Q: What does DFT (PBE) give for Sn3Se2 (P21/m, monoclinic)?
A: The mean distance from the Se site to its 5 nearest neighbours is 2.970 Å.